Calculated properties

ordered Al0.5Ga0.5P (F-43m, No. 216) / r2SCAN meta-GGA (remark: doubtful: it includes the strain energy of another functional's geometry) / E − E(P-4m2 ordering) -0.617 meV atom⁻¹
CuPt-ordered GaP0.5As0.5 / DFT-LDA / E − E(P-4m2 ordering) 1.520 meV atom⁻¹